Simulation summary

DFT-PBEsol gives the (11-20) surface of ScPtNiGa (P-6m2) (10.4 Å film) an average DOS within approximately ±0.2 eV of the Fermi level of 0.628 states/eV per atom. DFT-PBEsol gives the (1 1 0) surface plane of HfNbMn<sub>2</sub> (#123) (slab thickness = 6.5 Å) an average DOS within approximately ±0.2 eV of the Fermi level of 1.089 states/eV per atom, a spin polarization near the Fermi level of -44.27 % and a maximum site-projected spin moment of 1.946 μB. DFT-PBEsol gives the (100) surface of Ni3Cu4 (C2/m) (16.1 Å film) an average DOS within approximately ±0.2 eV of the Fermi level of 0.981 states/eV per atom, a spin polarization near the Fermi level of -32.33 % and a maximum site-projected spin moment of 0.503 μB. DFT-HSE06 gives ZrAl<sub>2</sub>Si (#139) an average DOS within approximately ±0.2 eV of the Fermi level of 0.304 states/eV per atom and a mean Fermi speed of 7.008 10⁵ m/s. vdW-DF3-opt1 predicts that the (1 0 1) surface plane of Ag<sub>2</sub>Cu<sub>7</sub> (#139) (slab thickness = 10.9 Å) has an average DOS within approximately ±0.2 eV of the Fermi level of 0.299 states/eV per atom. DFT-r2SCAN gives the (11-20) surface plane of HfTa<sub>2</sub>NbC<sub>4</sub> (#160) (slab thickness = 7.9 Å) an average DOS within approximately ±0.2 eV of the Fermi level of 0.313 states/eV per atom. DFT (LDA) gives a (100)-oriented film of Mo<sub>2</sub>CoB<sub>2</sub> (approximately 11 Å thick, with Rh on the outermost Co sites) an average DOS within approximately ±0.2 eV of the Fermi level of 0.712 states/eV per atom. DFT-HSE06 predicts that the (100) surface of BaCaPt (P4/nmm) (4.7 Å film) (remark: doubtful) has an average DOS within approximately ±0.2 eV of the Fermi level of 0.525 states/eV per atom. HSEsol predicts that Fe<sub>2</sub>Ga<sub>3</sub> (#164) has an average DOS within approximately ±0.2 eV of the Fermi level of 0.178 states/eV per atom, a spin polarization near the Fermi level of -1.68 % and a maximum site-projected spin moment of 2.757 μB. DFT-r2SCAN predicts that a (101) film of CuInSn (about 11 Å thick ({111} on the underlying cubic axes), with Bi for the outermost In) (remark: doubtful) has an average DOS within approximately ±0.2 eV of the Fermi level of 0.416 states/eV per atom. DFT (LDA) gives the (1 0 0) surface plane of FeCo<sub>3</sub> (#139) (slab thickness = 7.0 Å) an average DOS within approximately ±0.2 eV of the Fermi level of 1.348 states/eV per atom, a spin polarization near the Fermi level of -59.40 % and a maximum site-projected spin moment of 2.707 μB. BEEF-vdW predicts that LaCuIn (#189) has an average DOS within approximately ±0.2 eV of the Fermi level of 0.667 states/eV per atom.